HSEsol gives Rb<sub>2</sub>NaScCl<sub>6</sub> in No. 225 (on the lattice of Rb2NaAlCl6) a strong-absorption onset (α = 10 μm⁻¹) of 5.836 eV, a reflectance R at λ = 589 nm of 7.114 %, a n(589 nm) of 1.728, an extinction coefficient k at 589 nm of 0.000, a n(193 nm) of 1.768 and an extinction coefficient k at 193 nm of 0.798.